- clean Ru(0001), band of the Ta-Cl stretch of Cl bonded to Ta (one mode per cell) at the reacting site after the step TaCl5 → TaCl4* + Cl*, 1.0 nm² cell: rev-vdW-DF2 (remark: the product may have lower forms) average length of the stretching bonds 2.305 Å
- elemental silicon-I, pair made of a substitutional zinc atom and a substitutional tellurium atom (Zn_Si–Te_Si), charge +1, spin 1/2, about Cs symmetry: r2SCAN on HSE06 geometries (remark: probably depends on the cell's size) summed spin population Σρ(Si) 0.91 electrons, summed spin population Σρ(Te) 0.00 electrons, summed spin population Σρ(Zn) 0.09 electrons
- P on Si's site near the interface of SiO2 on Si(001) (model 3), 1.5 Å into the amorphous SiO2 from interface 2, at a site bonded to 4 O: TASK (remark: one site in one model; one charge is only metastable; includes a wider rearrangement of the stack; not converged with the cell's size; the same calculation in HSE06 missed its lab check) trap energy ET − EV for the +1/-1 transition, referenced to the Si valence band 1.50 eV, trap energy ET − EV for the 0/-1 transition, referenced to the Si valence band 1.44 eV
- loss of CH₃* from Al(CH₃)* to leave Al* on the Pt(111) facet: r2SCAN+rVV10//rev-vdW-DF2 (remark: this method puts whole depositions too far uphill) energy change of the surface reaction, each species adsorbed on its own 0.56 eV
- the reaction CH3OH* → CH2OH* + H* on Mo(321) precovered with 2.7 CH2CHCH2 per nm², 1.11 nm² cell: r2SCAN+rVV10//rev-vdW-DF2 (remark: the same calculation in rev-vdW-DF2 missed its lab check on clean surfaces' barriers; the layer rearranges into a higher form than its reference, and a lower one may exist) activation barrier relative to the adsorbed reactant 0.77 eV, reverse activation barrier from the separately adsorbed products 1.37 eV, ΔEa,app (covered − clean), with gas-phase reference states 0.40 eV
- a 2-atom Nb cluster on Ti(0001), lowest flat-lying form: PBEsol (remark: includes a change of the slab's own moment; the program warned about an electronic state; the slab's magnetism may be an artefact) min. d(Nb–Nb), intracluster 2.33 Å, d_min(Ti_surf) 2.53 Å, Hirshfeld-partitioned net spin moment on the supported cluster 0.0 μB, cluster–substrate binding energy excluding the relaxation of the detached cluster (positive = bound) 8.91 eV
- zirconium(IV) carbide (ZrC) (Fm3̄m, no. 225), indium dopant on a zirconium site (In_Zr): optB86b-vdW on r2SCAN geometries (remark: not checked against measurements) defect formation energy of dissolved In, chemical potentials fixed by bulk In and bulk Zr 6.09 eV
- fluorinated monoclinic-phase HfO₂(1̄11) in a rearranged configuration with surface fluorine, at an adsorbed HF loading of 3.1/nm², removal of one surface atom as H2O(g), 1.31 nm² cell: r2SCAN+rVV10 (remark: not checked against measurements; a rebuilt layer, which a real surface needn't reach; an upper bound) lowest removal energy found among the sites, with any ligands supplied by the surface 1.44 eV
- CdTe (F-43m), in tension along [211], other stresses relaxed: r²SCAN transverse strain perpendicular to the loading direction and to [011̄] at 1% tensile strain -0.2 %, transverse strain perpendicular to the loading direction and to [011̄] at 2.5% tensile strain -0.6 %, transverse strain perpendicular to the loading direction and to [011̄] at 5% tensile strain -1.3 %, transverse strain perpendicular to the loading direction and to [011̄] at 7.5% tensile strain -2.0 %, transverse strain perpendicular to the loading direction and to [011̄] at 10% tensile strain -2.8 %, transverse strain perpendicular to the loading direction and to [011̄] at 12.5% tensile strain -3.5 %
- shorted capacitor of tetragonal (P4mm) BaTiO₃ (001) on SrO-ended SrRuO₃(001) and under Au(001), 17 cation planes thick, ending in TiO2, cubic perovskite SrRuO3 and fcc Au strained to fit the film, abrupt single-domain model: r2SCAN+rVV10 (remark: not checked against measurements) lower principal strain of the bottom electrode to fit the film (positive if tensile) 1.2 %, higher principal strain of the bottom electrode to fit the film (positive if tensile) 1.2 %, lower principal strain of the top electrode to fit the film (positive if tensile) -3.6 %, higher principal strain of the top electrode to fit the film (positive if tensile) -3.6 %
- otherwise clean GaSb(110), reaction AsH2C(CH3)3(g) + Cl* → AsHC(CH3)3* + HCl(g) (exchange with a surface group; the molecule's H atom bonds to the surface group's Cl atom, and the rest of the molecule stays on the surface) at a surface Ga atom, a neighbouring Sb bears H, 1.58 nm² cell: RPBE//r2SCAN+rVV10 (remark: not checked against measurements) activation energy with respect to the adsorbed reactant 1.08 eV, transition-state energy relative to the separated reactants 0.87 eV, reverse reaction barrier relative to the adsorbed product state 0.05 eV, overall barrier height, largest energy difference between any state and a later, higher one, counting desorption 1.08 eV
- pristine rutile TiO₂(110), recoil ejection of O from the surface, kick along the outward normal to the O atom, which has 3 O-Ti bonds to the surface and lies 1.11 Å below the highest atom, 1.15 nm² cell at 0 K: HSE06 on r2SCAN geometries (remark: not checked against measurements) energy cost of removing a neutral oxygen atom with all atomic positions fixed 8.67 eV
- shorted FeCAP made of (001)-oriented Pca21 ZrO₂ and (111)-oriented, titanium-terminated TiN electrodes, 8 cation planes thick, rock-salt TiN strained to fit the film, abrupt single-domain model, polarization counted from cubic fluorite, with 1/2 N added for each outermost cation at its top interface, polarized away from the top interface: LDA on r2SCAN+rVV10 geometries (remark: not checked against measurements; includes any change in the interface's reconstruction) ΔE vs. the stoichiometric interface (ref. N₂, 0 K, uncorrected) -3.81 eV per N added
- the gas-phase dissociative ionization e⁻ + Co(C2Me2)(CO)2(NO) → Co(C2Me2)(CO)2 + NO⁺ + 2 e⁻, C2Me2: 2-butyne: B2GP-PLYP-D3(BJ)//ωB97X-D3(BJ) (remark: not checked against measurements; spin-contaminated) thermodynamic threshold energy at 0 K 9.91 eV
- amorphous indium gallium oxide with an atomic In:Ga ratio of 1:1, O atom (bonded to 2 In and 1 Ga; 3.68 Å from the defect) at an O vacancy with one H 3.0 Å away (charge +1; as H on metal; the missing O was bonded to 2 In and 2 Ga; the metals nearest to the vacant site are In at 2.2 Å, Ga at 2.4 Å, Ga at 2.4 Å, In at 2.8 Å and Ga at 3.4 Å): LAK on r2SCAN geometries (remark: such values missed their lab check; a learned potential made the glass) C_Q(¹⁷O) 4.33 MHz
- gaseous Pd(C11H21N2)2 (C11H21N2 has SMILES CC(=CC(C)=NC(C)C)[N-]C(C)C), from the crystal with space group P-1, 2 formula units per primitive cell: r2SCAN on an unrelaxed geometry taken from a crystal relative energy of S = 1, referenced to S = 0 195 kJ mol⁻¹
- otherwise adsorbate-free InN(112̄0) surface, reaction NH2* → NH* + H* (decomposition of an adsorbed fragment; the group's H moves to a surface N atom that is three or more bonds from its site, and its N atom bonds to a surface In atom that is two bonds from its site) at two bonded surface atoms (In-NH2 and N-H), 1.40 nm² cell: r2SCAN+rVV10 new H-N bond length in the product 1.03 Å, new N-In bond length in the product 2.22 Å
- additional Sb atom in organosilicate glass (SiCOH) containing one CH3 group for every three Si, charge -1, Fermi level at mid-gap, mean over cells' lowest sites: r2SCAN+rVV10 on r2SCAN geometries (remark: not checked against measurements; the glass is a bond-switching model) incorporation energy with respect to bulk Sb 3.72 eV, solution energy relative to a free Sb atom 0.93 eV
- C₂H₅(ads) → CH₃CH(ads) + H(ads) on Al-terminated D023-ZrAl₃(110): RPBE//rev-vdW-DF2 (remark: not checked against measurements) energy change of the surface reaction, each species adsorbed on its own 0.02 eV
- ordered Hf₀.₅Zr₀.₅O₂ (Pc, no. 7), pair made of a tungsten dopant on a hafnium site and a lanthanum dopant on a hafnium site (W_Hf–La_Hf), an ordered alloy, in its lowest form at each charge: HSE06 (remark: the supercell may bias an open shell's anisotropy; not checked against measurements) algebraically smallest eigenvalue of Pij, the elastic dipole tensor, in the 0 charge state (positive if the crystal expands) 9.8 eV, intermediate principal elastic dipole component, charge 0 (sign convention: positive = expansive) 13.1 eV, largest principal value of the elastic dipole tensor in charge state 0 (positive for lattice expansion) 17.3 eV
- monoclinic ZrO2 (P21/c), Au on Zr's site, net spin 1 μB at charge -2 and 0 μB at charge -3, in a metastable form at charge -3: HSE06 (−2/−3) CTL above the VBM 3.64 eV, (−2/−3) CTL below the CBM 1.65 eV
- indium monoarsenide (InAs) (F4̄3m, no. 216), in biaxial tension in (111), equal strains in the plane, free along its normal: r²SCAN in-plane normal stress component parallel to [11̄0] at the stress maximum (positive if tensile) 10.1 GPa, tension-positive in-plane direct stress at right angles to [11̄0] at the highest stress reached 10.1 GPa, shortest In–As bond length at peak stress among bonds present in the unstrained crystal 2.63 Å, max. In-As interatomic distance at max. stress (zero-strain neighbor list) 3.05 Å
- LaCl₃(101̄0) surface, reaction LaBr2* + Cl* + HBr(g) → LaBr3* + HCl(g) at a top La atom (originally bonded to 8 Cl), 1.96 nm² cell: ωB97M-V//r2SCAN+rVV10 (remark: not checked against measurements) reaction energy for uptake of the ligand -0.03 eV
- aqueous oxidation of the Si-Si bond of SiH(OSiH3)2-SiH3 (a cluster model of silicon's native oxide) by ClO⁻, 3 further explicit waters, etchant at 1 mol/L, multistep oxidation: PBE0-D3(BJ)/SMD//B3LYP-D4 (remark: this method missed its lab check) free energy of the pre-reaction complex with respect to the isolated reactants at 25 °C 37.4 kJ mol⁻¹, Gibbs free energy of the first transition state (Si-O bond formation) relative to the separated reactants at 25 °C 40.4 kJ mol⁻¹, G(adduct intermediate) − G(separated reactants) at 25 °C 23.1 kJ mol⁻¹, Gibbs energy of the second transition state relative to the separated reactants (Si-O forms, Si-Si breaks and O-Cl breaks, 25 °C) 30.4 kJ/mol, ΔGPC relative to isolated reactants (T = 25 °C) -469.2 kJ mol⁻¹
- fluorine-on-oxygen substitutional defect in amorphous indium-gallium-zinc oxide (In:Ga:Zn molar ratio of 4:1:1), at an O site originally bonded to Zn at 1.96 Å, In at 2.09 Å, In at 2.14 Å, In at 2.20 Å: r²SCAN (remark: a learned potential made the glass; not checked against measurements; one site in one model) Fermi level, counted upwards from the conduction band minimum, at which the ion takes two electrons and parts into a neutral O vacancy and a distant ion (charge +1) 1.01 eV
- Q³ α-cristobalite SiO₂(101) surface (4.9 SiOH nm⁻²), band of the skeletal bend at CH bonded to two C and Ir (mixed with the antisymmetric Ir-C stretch of CH bonded to two C and Ir; the 2nd highest in wavenumber of 4 such; 2 modes per cell) at the reacting site after the step O-H* + Ir(MeCp)(chd) → O-Ir(chd)* + MeCpH (chd = 1,3-cyclohexadiene), 1.6 nm² cell: rev-vdW-DF2 (remark: not checked against measurements; the product may have lower forms; less sure, as it couples to atoms that were held) infrared intensity per cell for polarization perpendicular to the surface 0.1 km/mol
- an extra Ca atom in amorphous sp²-bonded BN, charge 0, mean over cells: r²SCAN (remark: the glass is a bond-switching model; the guest binds to a flaw of the glass in some cells) initial-state strain energy of the glass matrix for migration 1.55 eV
- amorphous indium zinc oxide with an atomic In:Zn ratio of 2:1, Zn atom (neighbours O at 1.90, 1.90 and 1.96 Å; nearest metal Zn at 2.95 Å; 2.38 Å from the defect) at an O vacancy (charge +2; the missing O was bonded to 2 In and 1 Zn; nearest metals In at 2.1 Å, Zn at 2.4 Å, In at 3.0 Å, Zn at 3.0 Å and In at 3.2 Å): HSE06 ΔSCF on r2SCAN geometries (remark: not checked against measurements; a learned potential made the glass; includes a lasting rearrangement of the glass; without the cell's charged background, about 0.2 eV higher per unit of positive charge) zinc 2p core-level binding energy minus its mean value in the film without defects 0.60 eV
- amorphous phase of GeS₂, one N2 molecule, at one cell's lowest site, centred 3.78 Å from the nearest atom of the undisturbed glass, closest contact N to S 3.28 Å: r2SCAN on r2SCAN+rVV10 geometries (remark: not checked against measurements; a learned potential made the glass) gas insertion energy E_ins (w.r.t. the free gas, negative for binding) -0.10 eV
- gas-phase protolytic ligand exchange between RhF₆ and CH₃CH(CH₃)OH forming Rh(CH₃CH(CH₃)O)F₅ and HF: r2SCAN-D4//ωB97X-D3(BJ) (remark: the same calculation in ωB97M-V missed its lab check on activation energies; spin-contaminated; part of the path wasn't followed, so the barrier may be higher) activation enthalpy ΔH‡ at 298 K for the doublet pathway from isolated reactants 95.7 kJ mol⁻¹
- reaction Al(dmap)(CH3)* → Al(CH3)* + dmap* on Al/Cu-terminated η2-CuAl(001) (axes b < c < a), dmap: 1-dimethylamino-2-propoxide: rev-vdW-DF2 (remark: DFT didn't follow the whole path) breaking Al-O bond distance at the TS 3.13 Å, imaginary frequency of the transition state (magnitude, rigid slab) 69 1/cm, ZPE correction to Ea,fwd -0.04 eV
- Cu2O (Pn-3m), Mg on Cu's site next to a vacancy of O, charge -1: r²SCAN Bader charge on a single Cu atom at 3.6 Å from the defect centre 0.25 e, Bader charge on a single O atom at 3.9 Å from the defect centre -1.10 e, Bader charge on a single Cu atom at 5.1 Å from the defect centre 0.20 e